First-principles data

formula	symmetry	system	experiment	method	remark	net moment [μB per atom]
SrRuTeO6	No. 149	[0001] axis strained uniaxially by -2.4%	-	mBJ	-	0.2
Ba2IrZnO6	No. 225	12 GPa	-	PBEsol+SOC	not the ground state	0.0
Y2Mn4SnSi3	No. 38	-	-	DFT (r2SCAN)	-	0.9
Mo2SSe2Te	No. 156	lattice parameters set to Sn2SSe2Te values	-	r²SCAN+rVV10+SOC	-	0.7
rhombohedral BiFeO3	R3c	-3% biaxial strain in the (0001) plane	BiFeO3 (perovskite): saturation moment per atom 0.01 μB (in a saturating field, 5 K, weak ferromagnetism of canted antiferromagnet, epitaxial film, SQUID magnetometry)	DFT (PBEsol)	-	0.0
BaMnWO6	No. 149	[11-20] axis strained uniaxially by -2%	-	HSEsol	-	0.3
TaNbMn	Imma	-	-	DFT (r2SCAN)	-	0.5
GdVO4	No. 88	-	-	hybrid DFT (HSE06)	-	1.2
Pt4Ni	I4/m	-	-	DFT (PBEsol)	-	0.2
FeTaO4	No. 22	-	-	DFT (r2SCAN)	-	0.0
CaTi2Au3	P4/mmm	-	-	DFT (PBEsol)	-	0.2
TiCu3	No. 221	-	-	BEEF-vdW	-	0.4